| compound | space group | system | method | calculated bandgap energy [eV] |
|---|---|---|---|---|
| Cd2AgAlTe4 | I-42m | on the lattice of Mg2AgAlTe4 | r²SCAN | 1.46 |